formula  space group  functional  result
SrZnSi2O6  R-3  r²SCAN+D3(BJ)-ATM  lowest optical-branch frequency at the BZ center (negative for an imaginary mode) 97.45 cm-1; average ε_∞ 2.901; direction-averaged n(0) 1.703; birefringence Δn (n_e − n_o) -0.046
Sb6TeO12  R-3  SevenNet-l3i5 (machine-learned potential)  lowest optical-branch frequency at the BZ center (negative for an imaginary mode) 50.97 cm-1
WTiMo2O8  Cm  PET-OMat-S (machine-learned potential)  lowest optical-branch frequency at the BZ center (negative for an imaginary mode) 96.66 cm-1
L12 TiPd3  Pm-3m  LDA  lowest optical-branch frequency at the BZ center (negative for an imaginary mode) 147.0 cm-1
Al2IrCrO8  Cmmm  PET-OMat-S (machine-learned potential)  lowest optical-branch frequency at the BZ center (negative for an imaginary mode) 166.2 cm-1
Li2CdSiS2Se2  C2  PBEsol  lowest optical-branch frequency at the BZ center (negative for an imaginary mode) 62.75 cm-1; average ε_∞ 5.430; direction-averaged n(0) 2.330
Pd3Cu2  R-3m  EAM (force field)  lowest optical-branch frequency at the BZ center (negative for an imaginary mode) 50.63 cm-1
RbLuTe2  P63/mmc  MACE-MPA-0 (machine-learned potential)  lowest optical-branch frequency at the BZ center (negative for an imaginary mode) 22.35 cm-1
C8H12O4  P-1  r²SCAN+D3(BJ)  lowest optical-branch frequency at the BZ center (negative for an imaginary mode) 83.77 cm-1
Ca2WInO6  Fm-3m  PET-OMat-S (machine-learned potential)  lowest optical-branch frequency at the BZ center (negative for an imaginary mode) -229.8 cm-1
HgIn4As4Se  R3m  PET-OMat-S+D3(BJ) (machine-learned potential)  lowest optical-branch frequency at the BZ center (negative for an imaginary mode) 20.71 cm-1
Sr3Mg2P4  C2/m  MACE-MPA-0 (machine-learned potential)  lowest optical-branch frequency at the BZ center (negative for an imaginary mode) 72.28 cm-1
Fe2WCSn  P4/mmm  PBEsol  lowest optical-branch frequency at the BZ center (negative for an imaginary mode) 66.23 cm-1
Mn2NiGe  P4/mmm  PBEsol  lowest optical-branch frequency at the BZ center (negative for an imaginary mode) 176.5 cm-1
YOs2Ge2  I4/mmm  MACE-MPA-0 (machine-learned potential)  lowest optical-branch frequency at the BZ center (negative for an imaginary mode) 67.82 cm-1
Ga2Al4Sb3As3  Cm  MACE-MPA-0 (machine-learned potential)  lowest optical-branch frequency at the BZ center (negative for an imaginary mode) 49.56 cm-1